DFT results

hcp elemental cadmium, under 4.5 GPa by optB88-vdW (remark: without LO-TO splitting) -> highest zone-center phonon 142 cm-1
Mn5Au6 (Immm, No. 71) by MACE-MPA-0 (machine-learned potential) (remark: not the ground state; without LO-TO splitting) -> highest zone-center phonon 210 cm-1